DFT results

Within rev-vdW-DF2, atomic O on the Si-terminated Mo3Si(110) surface (1.5 O atoms/nm², most stable site) is found to have a max. host atom displacement of 0.18 angstrom and a host strain energy E_strain of 0.16 eV. N at a subsurface interstitial site of Ir(100) (1.7 N atoms/nm², most stable site 2.15 to 4.3 Å deep) was studied in rev-vdW-DF2 (remark: the real surface reconstructs, unlike this one), where its max. host atom displacement equals 0.31 angstrom and its host strain energy E_strain equals 1.84 eV. Within rev-vdW-DF2, atomic F on the Si-terminated CoSi2(111) surface (the most weakly bound atom of an adsorbed layer of 4.0 F atoms/nm² (2 per cell), with the others left on the surface, most stable site) is found to have a greatest distance moved by a host atom under the combined influence of the cell's F atoms of 0.14 angstrom and a host-lattice strain energy per cell due to all F atoms of 0.26 eV. Within rev-vdW-DF2, the transition state for diffusion of H into the Al/Sc-terminated Al3Sc(111) surface (the most weakly bound atom of an adsorbed layer of 10.3 H atoms/nm² (9 per cell), with the others left on the surface, between its most stable site on the surface and that up to 2.15 Å deep) (remark: the saddle leads to a state with another adatom moved) is found to have a greatest distance moved by a host atom under the combined influence of the cell's H atoms of 0.32 angstrom and a host-lattice strain energy per cell due to all H atoms of 0.86 eV. an adatom of nitrogen on the (0001)-oriented ruthenium surface (1.7 N atoms/nm², most stable site) was studied in rev-vdW-DF2, where its max. host atom displacement equals 0.09 angstrom and its host strain energy E_strain equals 0.24 eV. S at a subsurface interstitial site of Al(111) (2.0 S atoms/nm², most stable site 2.15 to 4.3 Å deep) was studied in rev-vdW-DF2 (remark: a host atom moved far off its site), where its max. host atom displacement equals 1.26 angstrom and its host strain energy E_strain equals 2.64 eV.